First-principles data

A neutral Al-on-Ga antisite in CaPd4Ga2Al (R-3m) (32-atom cell, from the pure elements) was studied in HSE06 (remark: doubtful: it includes the strain energy of another functional's geometry), where its energy of formation equals -0.33 eV. Al substituting for B in alpha-MoB$_2$ (P6/mmm, No. 191) (substitution level 1/16) was studied in PBEsol, where its near-Fermi-level density of states (DOS, window half-width ≈ 0.4 eV) equals 0.482 states/eV per atom. The (101) surface of Y-Ga compound YGa$_6$ (P4/nbm, No. 125) (11.6 Å slab) was studied in LDA, where its work function equals 4.30 eV. The (0001) surface of tin telluride SnTe$_2$ (P-3m1, No. 164) (11.3 Å slab) was studied in PBEsol, where its near-Fermi-level density of states (DOS, window half-width ≈ 0.2 eV) equals 0.398 states/eV per atom. Sn substituting for Ti (site 1 of 2) in La$_2$Ti$_2$SiO$_9$ (C2/m, No. 12) (substitution level 1/4) was studied in SCAN+rVV10 (remark: doubtful: it includes the strain energy of another functional's geometry), where its substitution energy E$_{sub}$ equals 5.42 eV. When undoped SrTiO3 (Pm-3m) is measured, the band gap is 3.2 eV (bulk). Within PBEsol, Rh substituting for Sr in cubic SrTiO$_3$ (substitution level 1/8) (remark: doubtful: the cell's symmetry or starting geometry may have kept it from a lower structure) is found to have a calculated largest energy gap near the Fermi level of 1.045 eV and a calculated occupied-unoccupied gap of 0.293 eV. Within PET-OMAD-S+D3(BJ) (machine-learned potential), the strontium magnesium telluride SrMg$_5$Te$_6$ (C2/m, No. 12) is found to have an average volume per atom of 26.1 Å³ per atom. Within r2SCAN, a neutral Cs vacancy defect (18-fold site) in ordered Cs$_{1.5}$Li$_{1.5}$As (R-3m, No. 166) (relative to the pure elements, supercell of 32 atoms) is found to have an energy of formation of 1.77 eV.